single Ag adatom on monolayer MoS2 under 3% of biaxial tension by r2SCAN+rVV10 => closest S separation at the diffusion saddle point (lowest-barrier hop) 2.57 Å, transition-state height above the clean surface's topmost atom, for the lowest-barrier hop 1.98 Å, q_Bader(TS), lowest-barrier hop 0.35 e, size of the adatom's Hirshfeld spin moment at the activated state of the easiest hop 0.32 Bohr magnetons
adsorbed Au monomer on ML 1T-HfS2 by r2SCAN+rVV10 (remark: may depend on the cell and k-mesh) => closest S separation at the diffusion saddle point (lowest-barrier hop) 2.44 Å, transition-state height above the clean surface's topmost atom, for the lowest-barrier hop 1.23 Å, q_Bader(TS), lowest-barrier hop 0.21 e, size of the adatom's Hirshfeld spin moment at the activated state of the easiest hop 0.01 Bohr magnetons
adsorbed Na monomer on ML 1T-ZrS2 by r2SCAN+rVV10 (remark: may depend on the cell and k-mesh) => closest S separation at the diffusion saddle point (lowest-barrier hop) 2.68 Å, transition-state height above the clean surface's topmost atom, for the lowest-barrier hop 1.91 Å, q_Bader(TS), lowest-barrier hop 0.91 e, size of the adatom's Hirshfeld spin moment at the activated state of the easiest hop 0.00 Bohr magnetons